First-principles data

We ran r²SCAN on the zirconium titanium sulfide Zr2Ti3S2 (C2/m) and found that its interband imaginary permittivity ε″ at 3 eV is 16 and its interband imaginary permittivity ε″ at 5 eV is 8.0.
When the hafnium ruthenium antimonide Hf3Ru4Sb (R-3m) is calculated with r²SCAN, the interband imaginary permittivity ε″ at 0.5 eV is 17, the interband imaginary permittivity ε″ at 0.75 eV is 8.4, the interband imaginary permittivity ε″ at 1 eV is 6.3, the interband imaginary permittivity ε″ at 1.25 eV is 9.5, the interband imaginary permittivity ε″ at 1.5 eV is 20 and the interband imaginary permittivity ε″ at 2 eV is 25.
We ran r²SCAN on Mg2Zn5 (Ibam) and found that its interband imaginary permittivity ε″ at 3 eV is 9.5 and its interband imaginary permittivity ε″ at 5 eV is 1.8.
We ran r2SCAN+rVV10 on Y4BiTe2Se (P2/m) and found that its interband imaginary permittivity ε″ at 3 eV is 6.1 and its interband imaginary permittivity ε″ at 5 eV is 8.6.
We ran r²SCAN on BaSr4Zn5 (P4/mmm) and found that its interband imaginary permittivity ε″ at 0.5 eV is 61, its interband imaginary permittivity ε″ at 0.75 eV is 43, its interband imaginary permittivity ε″ at 1 eV is 23, its interband imaginary permittivity ε″ at 1.25 eV is 12, its interband imaginary permittivity ε″ at 1.5 eV is 9.5 and its interband imaginary permittivity ε″ at 2 eV is 11.
When Ba3Ir3In intermetallic (Cmcm) is calculated with r²SCAN, the interband imaginary permittivity ε″ at 0.5 eV is 32, the interband imaginary permittivity ε″ at 0.75 eV is 32, the interband imaginary permittivity ε″ at 1 eV is 21, the interband imaginary permittivity ε″ at 1.25 eV is 18, the interband imaginary permittivity ε″ at 1.5 eV is 18 and the interband imaginary permittivity ε″ at 2 eV is 15.
When Y3Ru2Ga intermetallic (P4/mmm) is calculated with r²SCAN, the interband imaginary permittivity ε″ at 3 eV is 13 and the interband imaginary permittivity ε″ at 5 eV is 8.7.
We ran r²SCAN on CuSbSe (P2_13) and found that its interband imaginary permittivity ε″ at 3 eV is 13 and its interband imaginary permittivity ε″ at 5 eV is 6.6.
When Sc2Co3Al9 intermetallic (Cmcm) is calculated with r²SCAN, the interband imaginary permittivity ε″ at 3 eV is 20 and the interband imaginary permittivity ε″ at 5 eV is 11.
We ran r²SCAN on SrPd3P2 (C2/m) and found that its interband imaginary permittivity ε″ at 0.5 eV is 73, its interband imaginary permittivity ε″ at 0.75 eV is 45, its interband imaginary permittivity ε″ at 1 eV is 38, its interband imaginary permittivity ε″ at 1.25 eV is 27, its interband imaginary permittivity ε″ at 1.5 eV is 18 and its interband imaginary permittivity ε″ at 2 eV is 8.7.
We ran r²SCAN on BaCa2MgAu4 intermetallic (R-3m) and found that its interband imaginary permittivity ε″ at 3 eV is 6.5 and its interband imaginary permittivity ε″ at 5 eV is 4.6.
When Ti4AuC2Bi (P-6m2) is calculated with r²SCAN, the interband imaginary permittivity ε″ at 0.5 eV is 111, the interband imaginary permittivity ε″ at 0.75 eV is 59, the interband imaginary permittivity ε″ at 1 eV is 35, the interband imaginary permittivity ε″ at 1.25 eV is 29, the interband imaginary permittivity ε″ at 1.5 eV is 23 and the interband imaginary permittivity ε″ at 2 eV is 18.
We ran r²SCAN on Rh5ZnGa4 intermetallic (P4/mmm) and found that its interband imaginary permittivity ε″ at 3 eV is 13 and its interband imaginary permittivity ε″ at 5 eV is 4.5.
When AgAuSe (P21) is calculated with r2SCAN+rVV10, the interband imaginary permittivity ε″ at 3 eV is 12 and the interband imaginary permittivity ε″ at 5 eV is 7.5.
When the barium zinc germanide Ba4Zn3Ge5 (P-6m2) is calculated with r²SCAN, the interband imaginary permittivity ε″ at 0.5 eV is 14, the interband imaginary permittivity ε″ at 0.75 eV is 10, the interband imaginary permittivity ε″ at 1 eV is 9.0, the interband imaginary permittivity ε″ at 1.25 eV is 14, the interband imaginary permittivity ε″ at 1.5 eV is 19 and the interband imaginary permittivity ε″ at 2 eV is 13.
We ran r²SCAN on the palladium platinum antimonide PdPt5Sb2 (Pbam) and found that its interband imaginary permittivity ε″ at 3 eV is 17 and its interband imaginary permittivity ε″ at 5 eV is 9.2.